Computed values

Crystal  Symmetry  System  Functional  Result
Mn$_5$ZnGa$_4$  P4/mmm  -  r2SCAN meta-GGA  volume 14.2 Å³ per atom
Nd3Pt8Ga3  C2/m  (40-1) surface  r2SCAN meta-GGA  surface energy 1.30 J/m²
Sr2Mn(PO4)(P2O7)  P21/c  -  r²SCAN+U  volume 12.7 Å³ per atom
pyrite-type MgSe$_2$  -  -  derived from diffusion Monte Carlo on cohesion (with LDA's fixed nodes) and from the RPA on formation and cohesion (on r²SCAN's orbitals)  shortfall of the RPA's cohesive energy 0.13 eV per atom
CuZn$_2$GaTe$_4$  I$\bar{4}$2m  -  a learned potential, quasi-harmonic to first order, on a structure that the potential relaxed and DFT didn't  mean linear thermal expansion at 300 K by a learned potential 7.9 10⁻⁶/K; mean linear thermal expansion from 300 to 1000 K by a learned potential 8.3 10⁻⁶/K; mean Grüneisen parameter at 300 K by a learned potential 0.88; thermal pressure coefficient at 300 K by a learned potential 1.27 MPa/K; thermal expansion along a at 300 K by a learned potential 8.8 10⁻⁶/K; thermal expansion along b at 300 K by a learned potential 8.8 10⁻⁶/K
CaNi2Ge2  I4/mmm  (001) surface, another cut, no spin  r2SCAN meta-GGA  surface energy 1.22 J/m²
palmierite-type Ba$_3$Nb$_2$O$_8$  -  (10$\bar{1}$1) facet  r2SCAN meta-GGA  ionization energy 4.73 eV
NaLi$_2$Cu(CO$_3$)(PO$_4$)  P2$_1$/m  -  r²SCAN+U  calculated least direct gap 2.44 eV
Nb$_4$O$_5$  P4$_2$/nmc  -  DFT (PBEsol)  shear modulus 119 GPa; Young's modulus 308 GPa
KCo$_2$Se$_3$  Cmcm  -  r2SCAN meta-GGA  density 4.38 g/cm³; energy above competing phases 44 meV/atom; cohesive energy 3.56 eV/atom; states at Fermi level 0.18 per eV per atom
Mg6SiO8  Fm-3m  -  HSE06 hybrid DFT  calculated least direct gap 6.92 eV
CrF$_5$  Pbcm  -  r²SCAN+U+rVV10  volume 12.9 Å³ per atom
Rb$_2$Te$_2$  P$\bar{6}$2m  -  r²SCAN+rVV10  bulk modulus 14 GPa
ThNi2  P6/mmm  -  r2SCAN meta-GGA  density 10.68 g/cm³; energy above competing phases 36 meV/atom; cohesive energy 5.45 eV/atom; states at Fermi level 1.08 per eV per atom
Ba2SiSe4  P21/m  (010) surface  r²SCAN+rVV10  surface energy 0.45 J/m²
Eu$_2$Pd$_3$AuGa$_4$  P4mm  -  r2SCAN meta-GGA  formation energy -0.76 eV per atom